First-principles data

MgCo6GaC2 (No. 225) by PBEsol+DMFT → maximum long-time d-shell magnetic moment in the paramagnetic phase 0.318 μB, max. d-shell μ_inst 1.443 μB
RuCuAl3 (I4mm), (110) surface, 8.8 Å film by r²SCAN → mean NN distance 2.527 Å, distance between the top and bottom atomic planes of the slab 6.844 Å, closest atom–atom distance 2.457 Å
ZrNbCu2Si4 (No. 99), neutral Si_{Cu} center, cell size N_atoms = 32 by r²SCAN → average DOS within approximately ±0.4 eV of the Fermi level 0.245 states/eV per atom
ZrMoSi (001) surface (No. 62), thickness t = 4.1 Å by GGA-PBEsol → average DOS within approximately ±0.2 eV of the Fermi level 0.969 states/eV per atom
TaNb2Al (110) surface (No. 123), thickness t = 4.8 Å by rev-vdW-DF2 → average DOS within approximately ±0.2 eV of the Fermi level 1.285 states/eV per atom
Y5Sn3 (No. 193), As_{Sn} center, sublattice concentration 1/12 by r²SCAN+SOC (remark: doubtful: it includes the strain energy of another functional's geometry) → substitutional energy -0.88 eV
Ti5NbCo4 (110) surface (No. 123), thickness t = 4.2 Å by GGA-PBEsol → surface energy 2.02 J m⁻²
Zr2ScRhCu2Al3 (No. 38) by MACE-MPA-0 (machine-learned potential) → K0 102 GPa